Compound & Symmetry & System & Functional & Remark & Result \\
\hline
TaNbNi & Fddd & (100) surface, 5.0 Å film & hybrid DFT (HSE06) & - & density of states within about 0.2 eV of the Fermi level 0.808 states/eV per atom \\
LaYAgZn & F-43m & - & MACE-MPA-0 (machine-learned potential) & - & lowest optical phonon at the zone centre (negative if imaginary) 66.68 cm⁻¹ \\
RbKCdO2(110) slab & I4mm & 11.3 Å film & DFT-PBEsol & - & electron affinity 2.19 eV \\
Ca2PF(010) slab & Pmmn & 10.6 Å film & PBEsol+D3(BJ) & doubtful: the gap is so narrow that the bands may be crossed or inverted & theoretical smallest direct gap 0.054 eV \\
Pt2Al3 & P-3m1 & substitutional Pb impurity at the Al site (PbAl) (11-fold site), 1 in 27 & HSE12s & - & density of states within about 0.4 eV of the Fermi level 0.159 states/eV per atom \\
Ga2S2Te & I4_1md & substitutional Be impurity at the Ga site (BeGa), 1 in 16 & SevenNet-0 (machine-learned potential) & - & substitution energy -0.09 eV \\
LaPd7As2(100) slab & I4/mmm & 8.3 Å film & HISS & - & theoretical band gap 0.00 eV \\
Sc4InBiO & P2_1/m & neutral Sc monovacancy (VSc) (site 3 of 3), 28-atom cell & DFT (r2SCAN) & - & mean outward shift of the defect site's first shell of neighbours 0.074 Å; largest shift of a host atom 0.273 Å \\
BaIr2As2 & I4/mmm & - & DFT-PBEsol & - & volume 20.8 Å³/atom \\
La3YSb4 & Cmmm & - & DFT-PBEsol & - & energy of formation -1.23 eV/atom \\
CaSn2O3 & Pnma & N substituting for O (site 2 of 2), 8.33% N & DD-r2SCANH & - & theoretical gap between filled and empty levels 1.344 eV; net spin moment of the cell 1 μB; largest spin moment on one atom 0.439 μB \\
Ge2O3 & - & 2D form & DFT (r2SCAN) & - & lattice constant a 4.856 Å; height between the outermost atoms 4.090 Å \\